DFT results

We ran r2SCAN meta-GGA on monoclinic CdHgZn4S4Se2 [Cm] and found that its calculated band gap is 1.3 eV.

We ran r2SCAN+D3(BJ)-ATM on trigonal SrZn2F6 [P-31m] (uniaxial ε_[1-100] = +2%, ε⊥ = 0) and found that its mean electronic relative permittivity is 2.173 and its long-wavelength refractive index (mean over directions) is 1.474.

We ran HISS+SOC on rhombohedral Cd2Zn3Se3Te2 [R3m] and found that its volume is 27 Å³ per atom.

We ran r2SCAN meta-GGA on L12 ZnPt3 and found that its lowest optical phonon at the zone centre (negative if imaginary) is 107.5 cm⁻¹.

We ran HSE06 hybrid DFT on monoclinic Cs2Au2TeSe5 [C2] and found that its calculated band gap is 1.8 eV.

We ran optB88-vdW on LaAuS3 [P21/m] and found that its volume is 25 Å³ per atom.

We ran MVS on BAl2P2As [P3m1] and found that its electron effective mass is 0.20 electron masses.

When KLi4NBr2 [R-3m] is calculated with r2SCAN meta-GGA, the hole mass (harmonic mean over directions) is 1.122 m_e.